First-principles data

When MgFeRhO4 (space group P4122) is calculated with r²SCAN+U, the first-neighbor distance r(Fe–O) is 1.90 Å, the first-neighbor distance r(Rh–O) is 2.03 Å and the first-neighbor distance r(Mg–O) is 2.06 Å.

We ran r2SCAN on VMnRuAl (space group P4mm) and found that its first-neighbor distance r(V–Mn) is 2.56 Å and its first-neighbor distance r(Ru–Al) is 2.57 Å.

When orthorhombic Ba<sub>3</sub>TiAs<sub>3</sub> (space group Cmce) is calculated with r²SCAN+rVV10, the first-neighbor distance r(Ti–As) is 2.50 Å and the first-neighbor distance r(Ba–As) is 3.24 Å.

When monoclinic SrGeV<sub>2</sub>O<sub>8</sub> (space group C2/c) is calculated with r2SCAN, the first-neighbor distance r(V–O) is 1.65 Å, the first-neighbor distance r(Ge–O) is 1.86 Å and the first-neighbor distance r(Sr–O) is 2.57 Å.